DFT results

compound & symmetry & lab value & theory & remark & E_f [eV per atom] \\
\hline
Ag2HgSiS2Se2 & C2 & - & r2SCAN meta-GGA & - & -0.37 \\
orthorhombic PbSnS2 & Amm2, no. 38 & - & TPSS & doubtful: it includes the strain energy of another functional's geometry & -0.52 \\
PdAu5Cu4 & Cmmm & - & DFT-LDA & doubtful: it includes the strain energy of another functional's geometry & -0.07 \\
monoclinic Al2Ga4SbPAs4 & Cm, no. 8 & - & MACE-MPA-0 (machine-learned potential) & - & -0.36 \\
cubic BaAsO3 & Fm-3m, no. 225 & - & vdW-DF2 & - & -2.10 \\
orthorhombic CaPdSn2 & Cmcm, no. 63 & - & rev-vdW-DF2 & doubtful: it includes the strain energy of another functional's geometry & -0.62 \\
tetragonal Pb3CGe2 & P-4m2, no. 115 & - & HSE06 hybrid DFT & doubtful: it includes the strain energy of another functional's geometry & 0.83 \\
LaAuCu2 & Amm2 & - & BLYP & - & -0.44 \\
C6BrI2N3O6 & C2 & - & HSE06+D3(BJ) & doubtful: it includes the strain energy of another functional's geometry & 0.08 \\
monoclinic MnFe8Pt3 & P2/m, no. 10 & - & PET-OMat-S (machine-learned potential) & not the ground state & -0.08 \\
wurtzite CdSe & P63mc & formation enthalpy -32.6 kcal/mol, or -0.707 eV/atom (300 K) & rSCAN & doubtful: it includes the strain energy of another functional's geometry & -0.75 \\
Mg2Y6N & Fm-3m & - & HSE06 hybrid DFT & - & -0.44 \\
orthorhombic Co2Ag3Ni3 & Amm2, no. 38 & - & MACE-MPA-0 (machine-learned potential) & - & 0.24 \\
orthorhombic Ti3Ru5Al4 & Pmm2, no. 25 & - & r2SCAN meta-GGA & doubtful: it includes the strain energy of another functional's geometry & -0.70 \\
orthorhombic C6H4IN3 & Fdd2, no. 43 & - & rVV10 & - & 0.06 \\
tetragonal BaAgSbO4 & P-42c, no. 112 & - & r2SCAN meta-GGA & - & -1.54 \\